First-principles data

| compound | case | method | remark | result |
|---|---|---|---|---|
| aqueous reaction HOOCCOOH + Sn(OH)3(OGa(OH)2(H2O)) → Ga(OH)2(OC(O)(C(O)(OH)))(H2O) + Sn(OH)4 | 1 M undissociated species in pure water, implicit solvent only | PBE0-D3(BJ)/SMD//B3LYP-D4 | checked against only a few measurements | Gibbs free energy change for the reaction at 25 °C -26.4 kJ/mol |
| gas-phase dissociative electron attachment e⁻ + SiBr(NMe2)3 → SiBr(NMe2)2 + NMe2⁻ | - | B2GP-PLYP-D3(BJ)//ωB97X-D3(BJ) | not checked against measurements | thermodynamic threshold energy at 0 K 3.68 eV |